Calculated properties

When an isolated Co⁰–Cu⁰ atom pair (collision: head-on, energy: CM frame, electronic state: lowest found) is calculated with scalar-relativistic ωB97M-V (remark: not checked against measurements), the classical turning point at 1 eV is 1.746 Å, the classical turning point at 3 eV is 1.631 Å, the classical turning point at 10 eV is 1.431 Å, the classical turning point at 30 eV is 1.202 Å, the classical turning point at 100 eV is 0.956 Å and the classical turning point at 300 eV is 0.736 Å. We ran scalar-relativistic MP2 on an isolated pair of neutral Se and Rh atoms (lowest electronic state found, head-on collision, by centre-of-mass energy) (remark: not checked against measurements) and found that its classical turning point at 3000 eV is 0.4589 Å. When an isolated Sb⁰–Pb⁰ atom pair (collision: head-on, energy: CM frame, electronic state: lowest found) is calculated with scalar-relativistic r2SCAN (remark: not checked against measurements; lacks spin-orbit coupling, which matters here), the classical turning point at 1 eV is 2.096 Å, the classical turning point at 3 eV is 1.999 Å, the classical turning point at 10 eV is 1.810 Å, the classical turning point at 30 eV is 1.576 Å and the classical turning point at 100 eV is 1.294 Å. We ran scalar-relativistic ωB97M-V on an isolated Cu⁰–I⁰ atom pair (collision: head-on, energy: CM frame, electronic state: lowest found) (remark: not checked against measurements) and found that its classical turning point at 1 eV is 1.793 Å, its classical turning point at 3 eV is 1.716 Å, its classical turning point at 10 eV is 1.558 Å, its classical turning point at 30 eV is 1.350 Å, its classical turning point at 100 eV is 1.096 Å and its classical turning point at 300 eV is 0.875 Å.